First-principles data

Sn₃Sb₄ in P6₃/m | DFT (r2SCAN) | volume 40 Å³ per atom
1T-hafnium diselenide | optB88-vdW | electron band mass 0.46 m_e
ordered Ge₀.₅Sn₀.₅C in R3m, uniaxial strain ∥ [0001]: +0.8% | DFT (PBE) | DOS near EF (about ±0.2 eV) 0.076 states/eV per atom | energy relative to the unstrained structure 0.843 meV atom⁻¹ | σ (uniaxial, tension positive) 2.240 GPa
rocksalt indium(III) arsenide | GFN1-xTB (tight binding) | total energy per atom referenced to the zinc-blende (B3) structure -377.1 meV atom⁻¹
Cu₃TeS₃Cl in R3m, under biaxial strain of +3% in the (0001) plane | DFT (r2SCAN) | directionally averaged hole effective mass (harmonic mean) 0.753 m_e
ordered Hg₀.₅Zn₀.₅Se₀.₅Te₀.₅ in R3m, under biaxial strain of +2.4% in the (0001) plane | DFT (PBE) | unit-cell parameter a 4.506 Å | unit-cell parameter c 21.11 Å | theoretical density 6.343 g/cm³ | mean nearest-neighbour distance 2.605 Å | smallest first-neighbour distance of selenium 2.472 Å | maximum first-shell bond length around selenium 2.751 Å
HfZrO4 in R-3m | DFT (r2SCAN) | directionally averaged hole effective mass (harmonic mean) 0.711 m_e
ScIn2YN4 in P3m1 | DFT (LDA) | heat of formation -1.1 eV atom⁻¹
Ga₃P₂As in P3m1 | DFT (PBEsol) | directionally averaged hole effective mass (harmonic mean) 0.164 m_e
KTlCl₂ in P3̄m1 | DFT (PBE) | heat of formation -1.7 eV atom⁻¹
stannic oxide in P6₂22 | PBE+D3(BJ) | electron band mass 0.36 m_e; vs experimental value: SnO2 (P42/mnm): electron mass 0.3 m_e (density-of-states)
ordered LiBa₀.₅Sr₀.₅Br₃ in P4/mmm | PET-MAD-S 1.6 (machine-learned potential) | VRH shear modulus G 18.54 GPa | VRH-averaged elastic modulus E 46.60 GPa | stiffness matrix element C11 56.18 GPa | stiffness matrix element C12 21.09 GPa | stiffness matrix element C13 18.99 GPa | stiffness matrix element C33 56.64 GPa